wurtzite AlN with Hf on 2.08% of the cation sites and C on 2.08% of the anion sites (stress-free, one quasi-random Al47HfCN47 cell) was studied in HSE06 (remark: the same calculation in r2SCAN+rVV10 missed its lab check), where its electromechanical coupling kt² equals 8.5 %.
yttrium-doped wurtzite AlN (8.33% of cation sites) with dopants filling consecutive basal planes in turn (variable-cell relaxation to zero stress, Al$_{44}$Y$_4$N$_{48}$ supercell) was studied in HSE06 (remark: the same calculation in r2SCAN+rVV10 missed its lab check), where its electromechanical coupling kt² equals 8.0 %.
GaN (wurtzite), Mg content 25% and Ta content 12.5% of cation sites (zero external stress, random alloy modelled by one Ga$_{30}$Mg$_{12}$Ta$_6$N$_{48}$ SQS) was studied in r²SCAN (remark: not checked against measurements), where its electromechanical coupling kt² equals 4.6 %.
Within r²SCAN, wurtzite GaN with Ca on 8.33% of the cation sites and Zr on 8.33% of the cation sites ((0001) film at +2% biaxial strain, one quasi-random Ga40Ca4Zr4N48 cell) (remark: not checked against measurements) is found to have an electromechanical coupling kt² of 6.4 %.